Within HSE06 on r2SCAN geometries, an O atom (bonded to 2 Ga and 1 Zn; 2.87 Å from the defect) (the higher in coupling of 2 such) at an O vacancy holding one H (charge +1; as H on metal; the missing O was bonded to 1 Ga and 3 Zn; nearest metals Ga at 1.8 Å, Zn at 2.0 Å, Zn at 2.3 Å, Zn at 2.8 Å and Ga at 3.4 Å) in a-In–Ga–Zn–O with cation ratio In:Ga:Zn = 1:3:6 (remark: such values missed their lab check; a learned potential made the glass) is found to have a C_Q(¹⁷O) of 5.28 MHz.
Within r2SCAN meta-GGA, antipolar orthorhombic (Pbca) Hf0.5Zr0.5O2 with Tb on 6.25% of the cation sites and compensating vacancies on 1.56% of the O sites (stress-free, one quasi-random Hf15Zr15Tb2O63 cell) (remark: not checked against measurements) is found to have a smallest pseudocubic lattice constant of 5.045 Å, an intermediate edge length of the pseudocubic cell of 5.111 Å and a longest pseudocubic lattice parameter of 5.266 Å.
Within r2SCAN+rVV10, a C atom (bonded to 3 H and C; one of 3 alike) of intact adsorbed (3-aminopropyl)triethoxysilane on Ru(0001)-(2×2) with 0.25 ML of O in hcp sites (at a coverage of 0.57/nm²) is found to have a r(C-H) of 1.09 Å, a C–C bond length of 1.51 Å and a height above the topmost non-hydrogen atom of the adsorbate-free surface of 5.0 Å.
Within DD-r2SCAN, a strontium dopant on a gallium site in beta-gallium oxide (space group C2/m) (Ga site with O coordination number 6 and average bond distance 2.00 Å, supercell moment 1 μB for charge +2, 2 μB for charge +1) (remark: the same atoms are lower as another defect; the spin is unsure; may be a broken-symmetry spin state; such values missed their lab check) is found to have a structural relaxation energy of the q = +2 state from the atomic positions of the q = +1 state of 1.15 eV, a S (q = +2, from the q = +1 geometry) of 29, an effective phonon energy at charge +2, +2/+1 configuration coordinate of 34 meV, a structural relaxation energy of the q = +1 state from the atomic positions of the q = +2 state of 1.39 eV, a S (q = +1, from the q = +2 geometry) of 32 and an effective phonon energy at charge +1, +2/+1 configuration coordinate of 39 meV.
Within rev-vdW-DF2, the reaction Hf(cyclo[CCHCHCHCH])Cl* → HfCl* + cyclo[CCHCHCHCH]* on Hf/N-terminated HfN(100) (remark: this method puts whole depositions too far uphill) is found to have a reaction energy E_rxn, non-interacting separate adsorbates of 1.88 eV.
a single adatom of W on Cu(111) with one quarter of its top-layer sites taken by Ag was studied in r2SCAN+rVV10 (remark: the added element's arrangement is assumed), where its shortest distance to an Cu atom at the transition state of the lowest-barrier hop equals 2.36 Å, its Δz from the clean surface's topmost atom, at the saddle point of the hop with the lowest activation energy equals 1.63 Å, its Bader charge at the transition state for the most favourable hop equals 0.29 e and its size of the adatom's Hirshfeld spin moment at the activated state of the easiest hop equals 3.90 μB.
the aqueous cleavage of the Si-O bond of Si(OH)3-OGe(OH)3 (a cluster model of SiGe's oxide) by HF2⁻ with NH4⁺ (3 further explicit waters, etchant at 1 mol/L, its parts already together, associative path) was studied in B3LYP-D4/C-PCM (remark: this method missed its lab check), where its Gibbs free energy at 25 °C of the upper point relative to the lower point (points taken from the ωB97M-V barrier) equals 55.8 kJ mol⁻¹.
Within HSE06 ΔSCF on r2SCAN geometries, a Zn atom (neighbours O at 1.88, 1.90 and 2.03 Å; H at 1.65 Å; nearest metal Zn at 2.90 Å; 1.65 Å from the defect) at an O vacancy holding one H (charge +1; as H on metal; the missing O was bonded to 1 In and 2 Zn; nearest metals Zn at 1.8 Å, In at 2.1 Å, Zn at 2.4 Å, Zn at 3.4 Å and Zn at 3.5 Å) in amorphous indium-zinc oxide (1:1 In:Zn) (remark: not checked against measurements; a learned potential made the glass; the structure isn't a minimum in HSE06; without the cell's charged background, about 0.2 eV higher per unit of positive charge) is found to have a Zn 2p core-level binding energy shift relative to the Zn average in the defect-free film of 0.36 eV.
Within r2SCAN+rVV10, the reaction Ga(C2H5)* + F* + Zn(C2H5)2(g) → Ga(C2H5)2* + ZnF(C2H5)(g) at the added Ga atom (originally bonded to 6 F) on GaF₃(011̄2) with a single GaF₃ unit added (surface area of 2.01 nm² per cell) (remark: not checked against measurements) is found to have a ligand-uptake reaction energy of 0.06 eV.
The band of the rock of NH2 bonded to Si (one mode per cell) at the reacting site after the step N-H* + HfCl4 → N-HfCl3* + HCl on β-Si₃N₄(0001) with 6.0 NH₂/nm² and 6.0 NH/nm² (in-plane cell area of 1.5 nm²) was studied in rev-vdW-DF2 (remark: not checked against measurements; the product may have lower forms; less sure, as it couples to atoms that were held), where its absolute IR intensity A per cell (E-field perpendicular to the surface) equals 0.8 km/mol.
Within r2SCAN meta-GGA, the O atom (of those within 4 Å) whose 1s level changes most at an O vacancy holding two H (charge 0) in amorphous indium-zinc oxide (2:1 In:Zn) (remark: such values missed their lab check; a learned potential made the glass; some sites aren't minima in HSE06; some sites include a lasting rearrangement of the glass) is found to have an absolute value of C_Q(¹⁷O), averaged over 8 sites of 3.34 MHz, a minimum absolute nuclear quadrupole coupling constant C_Q of oxygen-17 among 8 sites of 1.77 MHz, a maximum magnitude of the ¹⁷O quadrupolar coupling constant C_Q over 8 sites of 5.34 MHz and a site-to-site variation in the absolute ¹⁷O quadrupole coupling constant C_Q (1σ, 8 sites) of 1.33 MHz.
Within r2SCAN+rVV10, the reaction Hf-O + NH3 → Hf-NH2 + H-O of one molecule with one Hf-O bond in amorphous HfAl₂O₅ network (attack at the Hf of one HfO6 unit, on a typical 2.12 Å bond whose leaving O is linked to 2 Al and 1 Hf at 117° and 132° to it) (remark: a learned potential made the glass; other bonds change too) is found to have a ΔE_ZPE (free gas + empty glass → pre-reactive complex) of 0.20 eV.